HISS+SOC gives a (100)-oriented ordered Cd$_{0.2}$Zn$_{0.8}$Te surface in I$\bar{4}$ (film thickness 9.7 Å) an ionization energy of 5.91 eV.
v2-sregTM predicts that an atomically thin sheet of YSiTe$_3$ in P$\bar{3}$1m (2L) has an ionization energy of 5.83 eV.
r2SCAN predicts that the (010) surface of Li2NiO3 in C2/m (8.4 Å film) (remark: doubtful) has an ionization energy of 5.93 eV.
LDA gives a (10$\bar{1}$1)-oriented Ba$_2$SeH$_2$ surface in P$\bar{3}$m1 (film thickness 6.9 Å) an ionization energy of 3.82 eV.
rVV10 gives an atomically thin sheet of tin oxide Sn$_2$O$_3$ in C2/m (2L) an ionization energy of 5.29 eV.
HSE06+D3 gives a sheet of Ca2CdI6 in P-31m (4 layers) (remark: doubtful: the cell may not be fully relaxed) an ionization energy of 7.21 eV.
HSE06 gives a (11$\bar{2}$0)-oriented Sc$_4$SnC$_2$Se surface in P$\bar{6}$m2 (film thickness 8.5 Å) an ionization energy of 3.73 eV.
r2SCAN predicts that an atomically thin sheet of Sn$_3$GeS$_4$Se$_4$ has an ionization energy of 6.28 eV.